[GGA-PBE] tetragonal LiCa (P4/mmm): resistivity times mean free path, ρλ (along c) = 10.91 10⁻¹⁶ Ω m²
[LDA] orthorhombic Ge2NCl (Pmn2_1), atomically thin sheet, 1-layer: electron affinity = 4.80 eV